{"compound": "non-crystalline InGaZnO4", "system": "O atom (of a hydroxyl; neighbours Ga at 1.84 Å (which has 4 O), In at 2.13 Å (5 O); H at 1.055 Å; 1.05 Å from the defect) at an O vacancy holding two H (charge +2; as one H on metal and a hydroxyl; the missing O was bonded to 3 In; nearest metals In at 2.0 Å, In at 2.1 Å, In at 2.3 Å, Zn at 3.1 Å and In at 3.2 Å)", "method": "DFT-r2SCAN", "remark": "not checked against measurements; a learned potential made the glass; without the cell's charged background, about 0.2 eV higher per unit of positive charge; with the core hole its sign may differ", "O 1s BE shift (initial state only) vs. mean O BE of the defect-free film [eV]": 0.59, "change in the atom's initial-state O 1s binding energy on introducing the defect [eV]": 1.07}
{"compound": "amorphous In-Ga-Zn oxide (In:Ga:Zn = 4:2:3)", "system": "O atom (bonded to 1 In and 2 Ga; 2.52 Å from the defect) at an O vacancy holding two H (charge 0; as two H on metals; the missing O was bonded to 2 In and 2 Ga; nearest metals Ga at 1.7 Å, Ga at 2.2 Å, In at 2.4 Å, In at 2.4 Å and Zn at 3.6 Å)", "method": "DFT-r2SCAN", "remark": "not checked against measurements; a learned potential made the glass; with the core hole its sign may differ", "O 1s BE shift (initial state only) vs. mean O BE of the defect-free film [eV]": 0.11, "change in the atom's initial-state O 1s binding energy on introducing the defect [eV]": 0.01}
{"compound": "a-GaZnO (Ga:Zn = 1:2)", "system": "O atom (bonded to 4 Zn; to 1 Ga and 2 Zn without the defect; 3.77 Å from the defect) at an O vacancy holding one H (charge -1; as H on metal; the missing O was bonded to 2 Ga and 2 Zn; nearest metals Ga at 1.8 Å, Zn at 2.6 Å, Zn at 2.8 Å, Zn at 3.3 Å and Zn at 3.4 Å)", "method": "DFT-r2SCAN", "remark": "not checked against measurements; a learned potential made the glass; metals trap two of the electrons, and in HSE06 such forms are almost never as stable as charge +1; includes a lasting rearrangement of the glass; without the cell's charged background, about 0.2 eV higher per unit of positive charge; with the core hole its sign may differ", "O 1s BE shift (initial state only) vs. mean O BE of the defect-free film [eV]": -0.72, "change in the atom's initial-state O 1s binding energy on introducing the defect [eV]": -0.62}
{"compound": "amorphous In-Ga oxide (In:Ga = 3:1)", "system": "O atom (neighbours Ga at 1.88 Å (which has 4 O), Ga at 1.91 Å (4 O), In at 2.19 Å (5 O), In at 2.55 Å (6 O); 2.25 Å from the defect) at an O vacancy (charge +2; the missing O was bonded to 4 In and 1 Ga; nearest metals Ga at 2.2 Å, In at 2.2 Å, In at 2.4 Å, In at 2.5 Å and In at 2.6 Å)", "method": "DFT-r2SCAN", "remark": "not checked against measurements; a learned potential made the glass; includes a lasting rearrangement of the glass; without the cell's charged background, about 0.2 eV higher per unit of positive charge; with the core hole its sign may differ", "O 1s BE shift (initial state only) vs. mean O BE of the defect-free film [eV]": 1.08, "change in the atom's initial-state O 1s binding energy on introducing the defect [eV]": 0.97}